Computed values

When the gas-phase reaction SiHFI2⁻ → SiHFI⁻ + I is calculated with ωB97M-V//ωB97X-D3(BJ) (remark: not checked against measurements), the dissociation energy at 0 K is 1.81 eV. We ran ωB97M-V//ωB97X-D3(BJ) on Ru(CO)4(NH3)⁻(g, loosely bound complex) → Ru(CO)3(NH3)⁻(g) + CO(g) (remark: not checked against measurements) and found that its dissociation energy at 0 K is 1.60 eV. We ran ωB97M-V//ωB97X-D3(BJ) on the gas-phase dissociation AlCl2(NMe3)⁺ → AlCl(NMe3) + Cl⁺ (remark: not checked against measurements) and found that its dissociation energy at 0 K is 10.95 eV. We ran ωB97M-V//ωB97X-D3(BJ) on the gas-phase fragmentation of the loose ion–neutral complex C2H5Cl⁻ to H⁻ + CH3CHCl (parent molecule: chloroethane) (remark: not checked against measurements) and found that its dissociation energy at 0 K is 3.51 eV. When the gas-phase dissociation AlH2(NHtBu)⁺ → AlH(NHtBu)⁺ + H is calculated with ωB97M-V//ωB97X-D3(BJ) (remark: not checked against measurements), the dissociation energy at 0 K is 1.42 eV. We ran ωB97M-V//ωB97X-D3(BJ) on the gas-phase dissociation CoMe(CO)3⁻ → CoMe(CO)2⁻ + CO (remark: not checked against measurements; the double hybrid and the other functionals disagree; spin-contaminated) and found that its dissociation energy at 0 K is 1.16 eV. When the gas-phase dissociation SeH(OEt)⁻ → Se(OEt)⁻ + H is calculated with ωB97M-V//ωB97X-D3(BJ) (remark: not checked against measurements), the dissociation energy at 0 K is 1.68 eV. We ran ωB97M-V//ωB97X-D3(BJ) on the gas-phase dissociation SnCl3(NHtBu)⁻ → SnCl2(NHtBu)⁻ + Cl (remark: not checked against measurements) and found that its dissociation energy at 0 K is 2.16 eV. We ran ωB97M-V//ωB97X-D3(BJ) on the gas-phase dissociation SH(OMe)⁺ → S(OMe) + H⁺ (remark: not checked against measurements) and found that its dissociation energy at 0 K is 7.88 eV. We ran ωB97M-V//ωB97X-D3(BJ) on the gas-phase dissociation Al(OiPr)⁺ → Al⁺ + OiPr (remark: not checked against measurements) and found that its dissociation energy at 0 K is 2.14 eV. When the gas-phase fragmentation reaction [WCl(OH)]⁺ → [OH]⁺ + WCl is calculated with ωB97M-V//ωB97X-D3(BJ) (remark: not checked against measurements), the dissociation energy at 0 K is 10.54 eV. When gas-phase cleavage of the Pb⁺–O bond in PbO⁺ to give Pb⁺ and O is calculated with ωB97M-V//ωB97X-D3(BJ) (remark: not checked against measurements; unsure, as CCSD(T) disagrees), the dissociation energy at 0 K is 1.83 eV. We ran ωB97M-V//ωB97X-D3(BJ) on the gas-phase dissociation GaMePh⁺ → GaPh⁺ + CH3 (remark: not checked against measurements) and found that its dissociation energy at 0 K is 3.22 eV. We ran ωB97M-V//ωB97X-D3(BJ) on the gas-phase dissociation Nb(O)Me3⁻ → NbMe3 + O⁻ (remark: not checked against measurements; unsure, as CCSD(T) disagrees) and found that its dissociation energy at 0 K is 7.21 eV. When Cl loss from SnClI⁺ to give SnI⁺ in the gas phase is calculated with ωB97M-V//ωB97X-D3(BJ) (remark: not checked against measurements), the dissociation energy at 0 K is 1.67 eV. When the gas-phase dissociation Rh(Me-amd)(CO)2⁺ → Rh(Me-amd)(CO) + CO⁺ (Me-amd: N,N'-dimethylacetamidinato) is calculated with ωB97M-V//ωB97X-D3(BJ) (remark: not checked against measurements), the dissociation energy at 0 K is 9.07 eV.